[DFT-HSE06] alpha-calcium pentafluoroaluminate: calculated band gap = 9.71 eV
[DFT-HSE06] Ti2CaBaO6 [I4mm]: calculated band gap = 3.55 eV
[r2SCAN+U] VSnO4 [I4_1md]: formation energy = -2.18 eV per atom
[DFT-r2SCAN] IrNiTh2 [P2_1/m]: phonon-limited resistivity at 300 K along the best direction = 13.54 μΩ cm
[DFT-r2SCAN] (221) FeNb2B2 surface [P4/mbm]: surface energy = 3.37 J/m²
[r2SCANh] BeCdGe2P4 [I-4]: static dielectric constant = 11.4
[r2SCAN+rVV10] HgCsBr3 [P3_121]: density = 5.28 g/cm³, energy above competing phases = -9 meV/atom, cohesive energy = 2.36 eV/atom
[DFT-r2SCAN] Dy3P2Se [P-3m1]: shear modulus = 62 GPa, Young's modulus = 151 GPa
[r2SCAN+rVV10] (100) SnTl2TeSe4 surface [I4/mcm]: surface energy = 0.30 J/m²
[HSE06+D3] ilmenite lithium niobate: calculated least direct gap = 5.60 eV, density = 4.61 g/cm³, energy above competing phases = 38 meV/atom [lab value: LiNbO3 (R3c): smallest direct gap = 4.3 eV (single crystal, 298 K, direct transition), density = 4.6 g/cm³]
[DFT-r2SCAN] (107) Ni4Re3 surface [I4/mmm], ISPIN = 1: surface energy = 2.54 J/m²
[DFT-r2SCAN] Lu2ZrO5 [C2/c], (100) surface: surface energy = 1.44 J/m²
[DFT-r2SCAN] Be2ZnTe3 [Cc]: net magnetic moment = 0.00 μB per atom
[r2SCAN+U] WLuO4 [P-1], ISPIN = 1: volume = 12.4 Å³ per atom
[TASK] Zn2CdMg2Se5 [Imm2]: calculated band gap = 3.06 eV
[r2SCAN, with independent particles] Zn2PtMn [Fm-3m]: film's extinction coefficient k at 193 nm = 1.97, film's refractive index n at 193 nm = 1.59, thickness for an optical density of 3 at 193 nm = 55 nm